Simulation summary

| Compound | Symmetry | Case | Functional | Remark | Result |
|---|---|---|---|---|---|
| MgHfAs | Fmmm | - | r2SCAN+rVV10 | - | density of states within about 0.4 eV of the Fermi level 0.386 states/eV per atom |
| HgZnC4N4Se4 | I-4 | - | HSE06 hybrid DFT | doubtful: it relaxed to a cell whose proportions differ from the given one's by over 8% | calculated widest gap near the Fermi level 3.553 eV; calculated gap between filled and empty levels 3.553 eV |
| tetragonal Zr$_{2}$CuS$_{4}$ | I4$_{1}$/amd, #141 | $\mathrm{Au_{Cu}}$ center, on 1 of 4 sublattice sites | r2SCAN meta-GGA | - | lattice constant a 7.397 Å; lattice constant c 10.49 Å; mean distance from the doped site to its 4 nearest neighbours 2.414 Å; change in volume per atom 2.000 % |
| orthorhombic Nb$_{5}$W$_{3}$ | Cmmm, #65 | - | DFT (PBEsol) | - | density of states within about 0.4 eV of the Fermi level 0.891 states/eV per atom; shear modulus (Hill average) 63.91 GPa; Young's modulus (Hill average) 175.5 GPa; highest zone-centre vibration of the computed cell 260.8 cm⁻¹; Poisson's ratio (Hill average) 0.373; longitudinal speed of sound in a polycrystal 4.995 km/s |
| Fe$_{3}$SnGe | - | (10-11) surface slab, ≈8-Å-thick layer with the outermost Fe substituted by Os, indices in the ordered crystal's lattice basis | r2SCAN meta-GGA | - | density of states within about 0.2 eV of the Fermi level 0.523 states/eV per atom; spin polarisation near the Fermi level -5.63 %; largest spin moment on one atom 2.466 μB |
| orthorhombic AuAl | Pnma, #62 | (010) face, 3.5 Å thin film | r2SCAN meta-GGA | - | work function 4.38 eV |
| rhombohedral ordered GaP$_{0.5}$As$_{0.5}$ | R-3m, #166 | - | PET-OMAD-S (machine-learned potential) | - | energy of formation -0.21 eV per atom |
| cubic LiHfPtAl | F-43m, #216 | $\mathrm{Zn_{Al}}$ center, on 1 of 8 sublattice sites | DFT (PBEsol) | doubtful | net spin moment of the cell 0.443 μB; largest spin moment on one atom 0.030 μB |
| B20 NiSi | P2$_{1}$3, #198 | $\mathrm{Co_{Ni}}$ center, 6.25% Co doping | r2SCAN meta-GGA | - | lattice constant a 4.456 Å; mean distance from the doped site to its 7 nearest neighbours 2.360 Å; change in volume per atom -0.577 % |
| Ta6Fe7 | R-3m | - | PET-OMat-S (machine-learned potential) | - | energy of formation -0.19 eV per atom |
| hexagonal Zr$_{6}$MnSnPb | P-6, #174 | - | HSE06 hybrid DFT | - | energy of formation -0.13 eV per atom |
| brownmillerite-type Ca$_{2}$Al$_{2}$O$_{5}$ | - | $\mathrm{Pt_{Ca}}$ center, on 1 of 8 sublattice sites | HSE06 hybrid DFT | - | lattice constant a 14.37 Å; lattice constant b 5.378 Å; lattice constant c 5.278 Å; mean distance from the doped site to its 7 nearest neighbours 2.395 Å; change in volume per atom 0.375 % |